DFT results

At the r2SCAN + T-matrix and Boltzmann transport level, As_{O} in ZnInGaO4 (R3m, No. 160) (RTA at 300 K, ordered model, O site with 1 Ga and 3 Zn neighbors, q = -1, defect density 1e20 cm⁻³, without phonon-carrier scattering) (remark: this method missed its lab check on dopants that give free carriers; the defect's scattering is probably a little low; the change in the bonds probably reaches beyond the atoms calculated; the real, disordered material conducts heat much less well) shows a frequency up to which the spectral thermal conductivity integrates to 50% of κ_lat of 1.3 THz and a MFP at the 50% point of the phonon thermal conductivity accumulation function of 230 nm.

According to HSE06 ΔSCF on r2SCAN+rVV10 geometries, a surface F atom (bonded to Hf, and to Ti of the adsorbate; level with the adsorbate-free surface's top heavy atom; one of 2 alike) beside intact adsorbed TiCl4 on F-terminated m-HfO2(-111) (18.3 F nm⁻²) (surface coverage 0.76 nm⁻²) (remark: its lab check passed, but had no case like this; the surface is metastable, as it has a lower form; partly dissociated, with a bond stretched by over 18%; a bond of the surface opens) has a F 1s BE (vs. E_vac of the adsorbate-free surface, one-point calibration to experiment) of 692.04 eV.